With r2SCAN meta-GGA, we obtain for an O vacancy with added F near the interface of amorphous Al2O3 on bixbyite In2O3(001) (7.3 Å into the bixbyite In2O3 from interface 1) (remark: one site in one model; not checked against measurements) a binding energy (positive if bound) relative to interstitial F 7.2 Å into the bixbyite In2O3 (Fermi level at the VBM of bixbyite In2O3) of 3.17 eV.